| Formula | Case | Theory | Remark | C_Q (e²qQ/h) of ¹¹⁵In [MHz] | EFG asymmetry parameter η |
|---|---|---|---|---|---|
| amorphous InGaZnO4 of low density (5.24 g/cm³) | In atom (bonded to 6 O; 3.34 Å from the defect) at an O vacancy (charge 0; the missing O was bonded to 2 Ga and 1 Zn; nearest metals Zn at 1.5 Å, Ga at 1.5 Å, Ga at 2.6 Å, In at 3.3 Å and In at 3.8 Å) | r2SCAN | such values missed their lab check, which had only other elements; a learned potential made the glass; includes a lasting rearrangement of the glass | -319 | 0.57 |